DFT results

Ca2InTaO6 (I4/m, no. 87), at the lattice parameters of Sr2InTaO6 by GGA-PBEsol (remark: doubtful) -> hole effective mass (harmonic mean over directions) 5.922 m₀
CdZn2Ga2O6 (R3m, no. 160) by GGA-PBEsol (remark: doubtful: the gap is so narrow that the bands may be inverted) -> hole effective mass (harmonic mean over directions) 0.557 m₀
LuIn2GaO6 (R3, no. 146) by GGA-PBE (remark: doubtful) -> hole effective mass (harmonic mean over directions) 2.173 m₀
ZrBr2, sheet by GGA-PBEsol -> hole effective mass (harmonic mean over directions) 0.950 m₀
La2ScAlO6 (P4/mmm, no. 123) by r²SCAN -> hole effective mass (harmonic mean over directions) 0.760 m₀
GeSi3O8 (Cmmm, no. 65), +3% (001) biaxial strain, out-of-plane dimension fixed by GGA-PBE -> hole effective mass (harmonic mean over directions) 1.415 m₀
FeTaO4 (P21/c, no. 14) by AM05 (remark: doubtful) -> hole effective mass (harmonic mean over directions) 0.963 m₀
scrutinyite-type SnO2 by optB88-vdW (remark: doubtful) -> hole effective mass (harmonic mean over directions) 2.305 m₀
SrSnTi2O6 (P4/mmm), at 2 GPa by GGA-PBE (remark: doubtful) -> hole effective mass (harmonic mean over directions) 0.831 m₀
SiGe3O8 (Immm), -1% biaxial strain in the (001) plane by DFT-LDA (remark: doubtful) -> hole effective mass (harmonic mean over directions) 1.239 m₀
Lu2TaNbO8 (P2), +2.4% biaxial strain in the (010) plane by r²SCAN -> hole effective mass (harmonic mean over directions) 1.674 m₀
Zn3GaAlO6 (R3m, no. 160) by GGA-PBE -> hole effective mass (harmonic mean over directions) 1.154 m₀
ScAl3N4 (Pm-3m, no. 221) by GGA-PBEsol -> hole effective mass (harmonic mean over directions) 0.423 m₀
monoclinic ZrO2 (P21/c, no. 14), under biaxial strain of -0.75% in the (010) plane by DFT-LDA (remark: doubtful) -> hole effective mass (harmonic mean over directions) 2.181 m₀
Li2W2O7 (P-1) by GLLB-SC (remark: doubtful) -> hole effective mass (harmonic mean over directions) 5.831 m₀
Pb2BiTaO6 (Amm2, no. 38) by r²SCAN -> hole effective mass (harmonic mean over directions) 0.649 m₀
KLiTaNbO6 (R3) by GGA-PBEsol -> hole effective mass (harmonic mean over directions) 1.551 m₀
MgCdZn4O6 (P2/m, no. 10), under biaxial strain of -0.8% in the (001) plane by r²SCAN (remark: doubtful) -> hole effective mass (harmonic mean over directions) 0.734 m₀
SrAu2Se4 (I41/a, no. 88) by GGA-PBEsol -> hole effective mass (harmonic mean over directions) 1.159 m₀
Sc5InN6 (C2/m, no. 12), +1.6% (001) biaxial strain, out-of-plane dimension fixed by GGA-PBE -> hole effective mass (harmonic mean over directions) 0.516 m₀, ΔE vs. the undeformed cell 7.935 meV/atom, mean in-plane stress σ_∥ (positive = tensile) 6.724 GPa
CuCNO (R3m, no. 160) by PBE+D3 (remark: doubtful) -> hole effective mass (harmonic mean over directions) 2.043 m₀
MgO, +3% uniaxial deformation along [111], cell otherwise fixed by GGA-PBE -> hole effective mass (harmonic mean over directions) 0.841 m₀, ΔE vs. the undeformed cell 8.700 meV/atom, uniaxial stress (tension positive) 9.813 GPa
Cd3F2Br2Cl2 (Fmmm, no. 69), +1% uniaxial deformation along [001], cell otherwise fixed by GGA-PBE (remark: doubtful) -> hole effective mass (harmonic mean over directions) 2.946 m₀
Ba2LaTaO6 (C2/m, no. 12) by RPBE (remark: doubtful) -> hole effective mass (harmonic mean over directions) 1.652 m₀
SnPtS2Se2 (C2/m, no. 12) by r²SCAN+rVV10 -> hole effective mass (harmonic mean over directions) 0.410 m₀
CrI2 (P21, no. 4) by TPSS (remark: doubtful) -> hole effective mass (harmonic mean over directions) 1.889 m₀
Sc3BN4 (Pm) by LAK -> hole effective mass (harmonic mean over directions) 3.816 m₀
Rb3NbO8 (I-42m) by vdW-DF-cx (remark: doubtful) -> hole effective mass (harmonic mean over directions) 4.211 m₀
InGaAl2O6 (Cm, no. 8) by DFT-LDA -> hole effective mass (harmonic mean over directions) 1.029 m₀
cubic BaTiO3 (Pm-3m), +3.6% shear strain between [110] and [001] by DFT-LDA (remark: doubtful) -> hole effective mass (harmonic mean over directions) 1.111 m₀
TiZrC2 (P63mc, no. 186) by DFT-LDA -> hole effective mass (harmonic mean over directions) 0.572 m₀
ScTlTe2 (I4/mcm, no. 140) by GGA-PBEsol (remark: doubtful) -> hole effective mass (harmonic mean over directions) 0.422 m₀